Q: What does r2SCAN+rVV10 give for PbTlO2Br [P21/m]?
A: The computed band gap is 1.39 eV.

Task: estimate the r2SCAN meta-GGA result for intermetallic Ni2RuPdAl4 [R-3m].
Answer: computed band gap 0.00 eV

Q: What does r2SCAN meta-GGA give for Y2Pd3Ge2 [C2/m]?
A: The computed band gap is 0.00 eV.

Task: estimate the r2SCAN meta-GGA result for potassium barium mercury fluoride (K2BaHgF6) [P21/c].
Answer: computed band gap 3.79 eV

Q: What does HSE06 hybrid DFT give for rubidium calcium tantalum sulfide (RbCaTaS4) [P21/m]?
A: The computed band gap is 3.38 eV.

Task: estimate the HSE06 hybrid DFT result for MgBa2SbO6 [Fm-3m].
Answer: computed band gap 0.00 eV

Task: estimate the r2SCAN+rVV10 result for In3I2Cl [I4/mmm].
Answer: computed band gap 0.99 eV

Q: What does HSE06 hybrid DFT give for calcium beryllium oxide (Ca12Be17O29) [F-43m]?
A: The computed band gap is 5.05 eV.

Task: estimate the r2SCAN meta-GGA result for intermetallic Hf2VFeAl2 [Amm2].
Answer: computed band gap 0.00 eV

Q: What does HSE06 hybrid DFT give for Sb2Se [P1]?
A: The computed band gap is 0.71 eV.

Q: What does r2SCAN meta-GGA give for SrGa2Al2 [I4/mmm]?
A: The computed band gap is 0.00 eV.

Task: estimate the HSE06 hybrid DFT result for Rb2MgTiS4 [I-4].
Answer: computed band gap 3.47 eV